formula, system, theory, remark, result
originally unterminated anatase TiO2(101) in which 1.7 oxygen atoms per nm² have each been exchanged for 2 fluorine, A = 1.16 nm² per surface cell, r²SCAN+rVV10, -, "vacuum level shift relative to the unmodified surface, referenced to the electrostatic potential deep in the slab 0.73 eV"
amorphous In-Ga-Zn-O (In:Ga:Zn = 3:1:1), "O atom (bonded to 3 In and 1 Ga; 3.77 Å from the defect) at interstitial H (charge +1; as a hydroxyl; nearest metals Zn at 2.4 Å, In at 2.6 Å, Ga at 2.7 Å, In at 3.1 Å and In at 3.1 Å)", LAK on r²SCAN geometries, such values missed their lab check; a learned potential made the glass, C_Q(¹⁷O) 2.63 MHz